First-principles data

MACE-MPA-0+D3(BJ) (machine-learned potential) run on MnHg7S8 (P-4m2, No. 115), dopants on mutually distant sites finished: defect–defect interaction energy (negative if attractive) = -0.006 eV
HSE06+D3(BJ) run on Ta5CdS12 (P31m, No. 157), pair arrangement: intermediate (remark: doubtful: it includes the strain energy of another functional's geometry) finished: defect–defect interaction energy (negative if attractive) = -1.072 eV
r2SCAN+D3(BJ)-ATM+SOC run on Ag4Cu4Ti2SeS7 (C2), close pair (remark: doubtful: it includes the strain energy of another functional's geometry) finished: defect–defect interaction energy (negative if attractive) = -0.002 eV
optPBE-vdW run on Ti4In9Hg (Pm, No. 6), pair arrangement: intermediate (remark: doubtful: it includes the strain energy of another functional's geometry) finished: defect–defect interaction energy (negative if attractive) = -0.019 eV